DFT results

Within r2SCAN+rVV10 with HSE06 band edges, Hf (0001)/CaF$_2$ (111) (remark: this method failed a lab check: a barrier's change between two metals on one substrate) is found to have an electron barrier of 2.01 eV and a hole barrier of 7.48 eV.

Ni(001) on La2SiO5(−101) (X1 oxyorthosilicate structure) was studied in r2SCAN+rVV10 with HSE06 band edges, where its electron barrier equals 2.82 eV.

Within r2SCAN+rVV10 with HSE06 band edges, V$_8$N (110)/K$_3$Sb (10$\bar{1}$1) (remark: this method failed a lab check: a barrier's change between two metals on one substrate) is found to have an electron barrier of -0.143 eV and a hole barrier of 1.01 eV.

monolayer WS2 on Pt(110) was studied in r2SCAN+rVV10 with HSE06 band edges (remark: this method failed a lab check: a barrier's change between two contacts, against spectra), where its electron barrier equals 0.994 eV and its hole barrier equals 1.07 eV.

Ru (0001)/ZnSb$_2$O$_6$ (101) was studied in r2SCAN+rVV10 with HSE06 band edges (remark: this method failed a lab check: a barrier's change between two metals on one substrate), where its electron barrier equals -0.110 eV and its hole barrier equals 2.92 eV.

Within r2SCAN with HSE06 band edges, the WSi$_2$/InAs (001) metal-semiconductor junction (remark: this method failed a lab check: a barrier's change between two contacts on one III–V crystal; this method failed a lab check: a barrier's change between two nitrides or other such compounds on Si or Ge) is found to have an electron barrier of -0.280 eV and a hole barrier of 0.529 eV.

Within r2SCAN+rVV10 with HSE06 band edges, Cu (111)/Lu$_2$Si$_2$O$_7$ (110) (remark: this method failed a lab check: a barrier's change between two metals on one substrate) is found to have an electron barrier of 2.35 eV and a hole barrier of 4.37 eV.

Within r2SCAN+rVV10 with HSE06 band edges, Sr (0001)/NaRhO$_2$ (10$\bar{1}$4) (remark: this method failed a lab check: a barrier's change between two metals on one substrate) is found to have an electron barrier of 2.11 eV and a hole barrier of 1.14 eV.